Simulation summary

LDA gives In2AlGaS6 (P1) (remark: doubtful: it includes the strain energy of another functional's geometry) an excess enthalpy over a mechanical mixture of Cc InGaS3 and Cc InAlS3 of 0.606 meV atom⁻¹.